LuCuSi (space group P6₃mc) by DFT-PBEsol -> theoretical band gap 0.00 eV
BaCaAlAu₂ (space group I4̄m2), keeping the BaCaMgAu₂ lattice by HSE12s -> theoretical band gap 0.00 eV
LiZn2GaS4 (space group I-42m), at 5 GPa by hybrid DFT (HSE06) -> volume 18.6 Å³/atom
HgSnSe (space group P3m1) by optPBE-vdW -> mean electron effective mass 0.25 m_e
Hg₄S₂SeTe (space group C2/m), keeping the Pb₄S₂SeTe lattice by DFT (LDA) (remark: doubtful: a control may not isolate what it is meant to, or may not be quite as described) -> density of states within about 0.2 eV of the Fermi level 0.434 states/eV per atom
FeRh₂In (space group R3̄m), biaxially strained by +2% in the (0001) plane by PBEsol+DMFT (remark: not the ground state) -> largest lasting moment of a d shell in the paramagnet 3.059 μB, largest instantaneous moment of a d shell 3.168 μB
Y2Ge2O7 (space group C2/m) by r2SCAN+D3(BJ) -> highest zone-centre vibration of the computed cell 968.9 cm⁻¹
Be₄Se₃O (space group P4̄3m), uniaxial strain ε = +1% along [110] by DFT (LDA) -> energy relative to the unstrained cell 0.738 meV/atom, uniaxial stress, positive in tension 1.735 GPa
MoGeSi (space group Imm2), keeping the TiGeSi lattice by hybrid DFT (HSE06) -> theoretical band gap 0.00 eV
Al₅P₃As₂ (space group Imm2) by DFT-PBEsol (remark: doubtful) -> static dielectric constant 10.9
fcc copper by DFT (LDA) -> density of states within about 0.2 eV of the Fermi level 0.286 states/eV per atom, mean Fermi velocity 11.21 10⁵ m/s
CuHg2AlSe3S (space group Cm) by DFT-PBEsol -> shear modulus (Hill average) 20.24 GPa, Young's modulus (Hill average) 54.84 GPa, highest zone-centre vibration of the computed cell 386.1 cm⁻¹, energy of mixing from CuHg2AlS4 and CuHg2AlSe4 in the I-42m structure 2.313 meV/atom, Poisson's ratio (Hill average) 0.355, longitudinal speed of sound in a polycrystal 3.691 km/s